First-principles data

Compound & Space group & Functional & Result & lab value \\
\hline
Be3H4ClF & P1, #1 & r²SCAN & computed least direct gap 6.57 eV & - \\
Ca(ClO4)2 & C2/c, #15 & r2SCAN+rVV10 & density 2.79 g/cm³; energy above competing phases 93 meV/atom; cohesive energy 3.23 eV/atom & Ca(ClO4)2 (Pbca): density = 2.651 g/cm³ (298 K) \\
Ti3Rh2IrAs3 (titanium rhodium iridium arsenide) & P3m1, #156 & HSE & computed least direct gap 2.03 eV & - \\
Cs5I4Br & R-3m, #166 & a learned potential, quasi-harmonic to first order, on a structure that the potential relaxed and DFT didn't & mean linear thermal expansion at 300 K by a learned potential 43.9 10⁻⁶/K; mean Grüneisen parameter at 300 K by a learned potential 2.09; thermal pressure coefficient at 300 K by a learned potential 1.94 MPa/K; thermal expansion along a at 300 K by a learned potential 44.3 10⁻⁶/K; thermal expansion along b at 300 K by a learned potential 44.3 10⁻⁶/K; thermal expansion along c at 300 K by a learned potential 43.1 10⁻⁶/K & - \\
SrCrO2 (strontium chromium oxide) & Cmcm, #63 & r²SCAN & magnetic moment 0.0 μB per atom & - \\
BaAs3 (barium arsenide) & C2/m, #12 & r²SCAN & volume 28 Å³ per atom & - \\
Ca3Cu4Si (calcium copper silicide) & Cmcm, #63 & r²SCAN & volume 20 Å³ per atom & - \\
SrFe2O4·H2O & Cm, #8 & r2SCAN+rVV10 & computed band gap 1.6 eV & - \\
KBiSc2Se6 (potassium bismuth scandium selenide) & Cm, #8 & HSE06+D3 & volume 26 Å³ per atom & - \\
Sr4N2IBr & R-3m, #166 & HSE & computed least direct gap 2.88 eV & - \\
double perovskite Sr2NiUO6 & - & r2SCAN+U & largest atomic moment 1.69 μB; magnetisation 0.00 T; lead of parallel spins over the best other order -1 meV per magnetic atom & - \\
KMn4AsSe3 & Amm2 & r²SCAN & formation energy -0.9 eV per atom & - \\